the Lu–Ta pair (neutral atoms, isolated) (lowest electronic state found, relative to the separate atoms) was studied in scalar-relativistic LDA (remark: not checked against measurements), where its V(r = 0.9 Å) equals 425.1 eV and its V(r = 1 Å) equals 249.9 eV.